With PET-OMAD-S (machine-learned potential), we obtain for ordered SrMo₀.₅W₁.₅S₆ (space group C2, #5) a formation energy of -0.9 eV atom⁻¹.
Calculations on Al₆NiCu₅ (space group P2/m, #10) with PBEsol yield a formation energy of -0.3 eV atom⁻¹.
With rVV10, we obtain for ordered HfTaTe₀.₂₅Se₀.₇₅ (space group I4mm, #107) a formation energy of -0.6 eV atom⁻¹.
Calculations on Zn₃Zr₂ (space group Fdd2, #43) with r2SCAN+SOC (remark: doubtful: it includes the strain energy of another functional's geometry) yield a formation energy of -0.3 eV atom⁻¹.
With PBEsol, we obtain for ordered Ba₀.₅Sr₀.₅Mg₆Zn₄ (space group P6̄m2, #187) a formation energy of -0.1 eV atom⁻¹.
Calculations on discandium carbide (space group P3̄m1, #164) with LDA (remark: doubtful: it includes the strain energy of another functional's geometry) yield a formation energy of -0.5 eV atom⁻¹.
With PBEsol, we obtain for ordered Sc₀.₁In₀.₃Ga₀.₂Al₀.₄N (space group C2, #5) (remark: doubtful: it relaxed to a cell whose proportions differ from the given one's by over 8%) a formation energy of -0.9 eV atom⁻¹.
Calculations on RhTaGe (space group Pnma, #62) with HSE06 (remark: doubtful: it includes the strain energy of another functional's geometry) yield a formation energy of -0.7 eV atom⁻¹.
Calculations on CuSrSF (space group P4/nmm, #129) with r2SCAN+D4 yield a formation energy of -2.3 eV atom⁻¹.
Calculations on ordered NbSnTe₁.₅S₁.₅Se (space group Cm, #8) with HSE06 (remark: doubtful: it includes the strain energy of another functional's geometry) yield a formation energy of -0.5 eV atom⁻¹.
With r2SCAN+D3(BJ)-ATM, we obtain for Sn₂CdI₆ (space group C2/m, #12) a formation energy of -0.8 eV atom⁻¹.
Calculations on Ge₂PtS₂Te₂ (space group C2/m, #12) with r2SCAN+D3(BJ) yield a formation energy of -0.3 eV atom⁻¹.
With HSE06, we obtain for BiCu₃S₄ (space group Pmn2₁, #31) (remark: doubtful: it includes the strain energy of another functional's geometry) a formation energy of -0.2 eV atom⁻¹.
With r2SCAN, we obtain for In₂Au₄Sb (space group R3̄m, #166) (remark: doubtful: it relaxed to a cell whose proportions differ from the given one's by over 8%) a formation energy of -0.1 eV atom⁻¹.
With r2SCAN+D3(BJ), we obtain for HfIn₂O₅ (space group Cmcm, #63) a formation energy of -2.5 eV atom⁻¹.
Calculations on Mn3Fe4 (space group R3m) with r2SCAN (remark: not the ground state; doubtful) yield a formation energy of 0.2 eV atom⁻¹.